N_O substitutional defect near the SiO<sub>2</sub>/Al<sub>0.25</sub>Ga<sub>0.75</sub>N interface, polar-face model, 2.2 Å into the a-SiO<sub>2</sub> layer from interface 1 with the (0001) metal face of Al<sub>0.25</sub>Ga<sub>0.75</sub>N, bonded to 2 Si by HSE (remark: one site in one model) → total spin moment in charge state -2 1 μB, nearest-neighbor distance of the N atom, to Si, charge state -2 1.729 Å, IAO charge on the nitrogen atom (q = -2) -1.10 e, largest atomic Hirshfeld spin population, on Ga, charge state -2 0.47 μB
alpha-Al<sub>2</sub>O<sub>3</sub>, germanium–zinc defect pair (GeAl–ZnAl), charge -1, spin 1/2, about C3 symmetry, nucleus: O with 4 Al at 1.83 to 2.00 Å, 4.24 Å from the atom with the most spin, mean of 3 alike by r2SCAN on HSE06 geometries (remark: this charge is never the stable one) → quadrupolar coupling constant χ of oxygen-17 2.07 MHz, net spin within the atom's Voronoi cell 0.005 electrons
amorphous multicomponent oxide with In, Ga and Zn cations in a mole ratio of 1:2:1, Zn atom (neighbours O at 1.94, 2.03 and 2.05 Å; H at 1.64 Å; nearest metal Ga at 3.15 Å; 1.64 Å from the defect) at interstitial H (charge -1; as H on metal; nearest metals Zn at 1.6 Å, Ga at 1.9 Å, Ga at 3.0 Å, Ga at 3.1 Å and Ga at 3.2 Å) by LAK ΔSCF on r2SCAN geometries (remark: not checked against measurements; a learned potential made the glass; usually not the lowest form at this charge; without the cell's charged background, about 0.2 eV higher per unit of positive charge) → Zn 2p chemical shift in binding energy, referenced to the average of all Zn sites in the defect-free film -0.15 eV
water-solvated [Te(C<sub>6</sub>H<sub>6</sub>O<sub>7</sub>)(OH)<sub>2</sub>(H<sub>2</sub>O)] complex, distorted octahedral, singlet, ligand bound by 1 alcohol O and 2 carboxyl O, protonated at carboxyl O ×2; ligand, in any protonation state: citrate by ωB97M-V/SMD//B3LYP-D4 with no outer waters → Wiberg bond index between Te and the ligand alcohol O 0.62, lowest Wiberg bond index (WBI) among the Te–carboxyl O bonds 0.05, highest WBI among the bonds from Te to the ligand's carboxyl O atoms 0.32, minimum Te–OH Wiberg bond order 0.70, max. WBI(Te–OH) 0.75, WBI for the Te–O<sub>water</sub> bond 0.10
pristine Pt(111), ordered monolayer of the carboxylic acid C9H18O2 (R-COOH → RCOO* + ½ H2, R = octyl), Γ = 5 molecules nm⁻², 1/cell by optB88-vdW on rev-vdW-DF2 geometries (remark: not checked against measurements) → energy of reaction per attached molecule starting from the unfunctionalised substrate and the gas (negative if downhill) -1.17 eV
Ru(0001)-(2×2)-O (hcp hollow, 1/4 ML), band of the antisymmetric Ru-O stretch of O bonded to Hf and three Ru (2 modes per cell) at the reacting site after the step Hf(NMe2)4 → Hf(NMe2)3* + NMe2*, simulation cell of 1.0 nm² by GGA-PBEsol (remark: such values missed their lab check in r2SCAN+rVV10; the product may have lower forms) → ω<sub>harm</sub> (intensity-weighted mean) 365 cm^-1
rutile GeO2 (space group P42/mnm), Co on Ge's site, net spin 1 μB at charge 0 and 0 μB at charge -1 by r²SCAN (remark: a lower electronic state was found; such values missed their lab check) → emission linewidth at 0 K for electron capture by the 0 charge state 0.53 eV
monoclinic HfO2 (space group P21/c), Ba on Hf's site next to a vacancy of O, charge +1, spin 1/2, on the O site with 3 Hf at a mean 2.08 Å, about C1 symmetry, nucleus: O with 2 Hf at 2.07 to 2.25 Å, 1 O at 2.31 Å and 1 Ba at 2.42 Å, with the most spin by DD-PBE0 on HSE06 geometries (remark: this charge is never the stable one) → Fermi contact hyperfine coupling a<sub>iso</sub> of ¹⁷O -55.7 MHz, uniaxial hyperfine constant b of the oxygen-17 nucleus (A∥ = a + 2b) -106 MHz, quadrupolar coupling constant χ of oxygen-17 -11.9 MHz, net spin within the atom's Voronoi cell 0.680 electrons
vacuum-separated HfO<sub>2</sub> (111) slab containing 6 cation planes and constructed from the non-centrosymmetric orthorhombic structure (space group Pca2_1), polar c axis, 1×2 supercell, 2 OH⁻ adsorbed on the positive surface and as many H⁺ on the negative, 2 Al substituting for Hf and 1 O vacancy, all per 90 Å² cell, dopants in the central layers by r2SCAN+rVV10 (remark: not checked against measurements) → energy to dissolve Al from α-alumina, with the displaced host cations forming monoclinic HfO<sub>2</sub> 1.699 eV per Al
α-quartz O<sub>2</sub>Si, germanium–sulfur defect pair (GeSi–SO), charge +1, spin 1/2, about C1 symmetry, nucleus: O with 1 Si at 1.63 Å and 1 Ge at 1.72 Å, 3.0 Å from the atom with the most spin by r2SCAN on HSE06 geometries (remark: in a test radical the isotropic part was over 25% off the all-electron value) → Fermi contact hyperfine coupling a<sub>iso</sub> of ¹⁷O -6.64 MHz, uniaxial hyperfine constant b of the oxygen-17 nucleus (A∥ = a + 2b) -5.95 MHz
reaction Ir(MeCp)(chd)* → Ir(cyclo[C(CH2)CHCHCHCH])(chd)* + H* on Ir(111), chd: 1,3-cyclohexadiene by harmonic transition-state theory on rev-vdW-DF2 (remark: this method missed its lab check on barriers; an adsorbate's ring lies on the surface, and has nearly left its metal) → lg(k<sub>rev</sub>/s⁻¹) at 300 °C, site-normalised, unit coverages -15.4
A-type La<sub>2</sub>O<sub>3</sub>, germanium–nitrogen defect pair (GeLa–NO), +1 charge state, spin-1/2, at the O site with 4 La neighbors at an average distance of 2.39 Å, near-C1 symmetry by DD-PBE0 on HSE06 geometries (remark: this charge is never the stable one) → net unpaired spin on all germanium atoms combined 0.00 electrons, net unpaired spin on all lanthanum atoms combined 0.01 electrons, net unpaired spin on all nitrogen atoms combined 0.82 electrons, net unpaired spin on all oxygen atoms combined 0.16 electrons
(2×1)-reconstructed Si(100) surface with each dimer capped by one OH and one H and all OH on the same side of the row, band of the bend of OH bonded to Si (mixed with the Si-O stretch of OH bonded to Si; motion of the slab's own bonds; 4 modes per cell), simulation cell of 1.2 nm² by r2SCAN+rVV10 → ω<sub>harm</sub> (intensity-weighted mean) 915 cm^-1, harmonic frequency with H replaced by D 669 cm^-1
amorphous InGaO_x (In/Ga = 2/1), O atom (bonded to 2 In and 2 Ga; 2.58 Å from the defect) at an O vacancy holding one H (charge -1; as H on metal; the missing O was bonded to 4 In; nearest metals In at 2.1 Å, In at 2.2 Å, In at 2.3 Å, In at 2.4 Å and Ga at 2.7 Å) by LAK on r2SCAN geometries (remark: such values missed their lab check; a learned potential made the glass; it may ionize in a larger cell; metals trap two of the electrons, and in HSE06 such forms are almost never as stable as charge +1) → C_Q(¹⁷O) 3.24 MHz
amorphous multicomponent oxide with In, Ga and Zn cations in a mole ratio of 1:3:6, Ga atom (with a share of the trapped electrons; neighbours O at 1.88, 1.90 and 1.90 Å; nearest metal Ga at 2.39 Å; 1.27 Å from the defect) at an O vacancy with one H 3.7 Å away (charge -1; as H on metal; the missing O was bonded to 1 Ga and 3 Zn; the metals nearest to the vacant site are Ga at 1.3 Å, Ga at 1.7 Å, Zn at 2.3 Å, Zn at 3.3 Å and Zn at 3.4 Å) by r²SCAN (remark: such values missed their lab check; a learned potential made the glass; metals trap two of the electrons, and in HSE06 such forms are almost never as stable as charge +1) → ⁷¹Ga quadrupolar coupling constant C_Q -19.6 MHz, EFG asymmetry parameter η 0.52
GaInO<sub>4</sub>Zn (space group #10), magnesium–vacancy defect pair (MgZn–VZn), cation-ordered structure, total magnetic moment 1 μB for q = -1 and 0 μB for q = -2 by DD-r2SCAN (remark: one charge is never the lowest (negative U); such values missed their lab check) → relaxation energy in charge state -1, from the equilibrium geometry of charge state -2 1.09 eV, electron–phonon coupling strength (Huang–Rhys factor) in charge state -1, from the geometry of charge state -2 40, effective phonon energy at charge -1, -1/-2 configuration coordinate 23 meV, relaxation energy in charge state -2, from the equilibrium geometry of charge state -1 1.55 eV, electron–phonon coupling strength (Huang–Rhys factor) in charge state -2, from the geometry of charge state -1 44, effective phonon energy at charge -2, -1/-2 configuration coordinate 32 meV